1. ordered MgSn0.5Ge0.5O3 in No. 146: MACE-MPA-0 (machine-learned potential) elastic constant C44 69.00 GPa, Poisson's ratio (Hill average) 0.272, longitudinal speed of sound in a polycrystal 7.092 km/s, transverse speed of sound in a polycrystal 3.968 km/s, elastic Debye temperature 593.0 K
2. CuPt-ordered InP0.5As0.5 in No. 160: PET-OMAD-S+D3(BJ) (machine-learned potential) (remark: without LO-TO splitting) highest zone-center phonon frequency 316 cm-1
3. CuPt-ordered GaP0.5As0.5, (0001)-plane biaxial strain: -1%: GFN1-xTB (tight binding) (remark: without LO-TO splitting) highest zone-center phonon frequency 305 cm-1
4. HfSi5N8 in Pm, +1.2% biaxial strain in the (001) plane: PBEsol calculated smallest direct gap 3.053 eV